IrLaAs2(11-20) slab in R-3m, 4.1-Å-thick slab by GAM → work function Φ 3.49 eV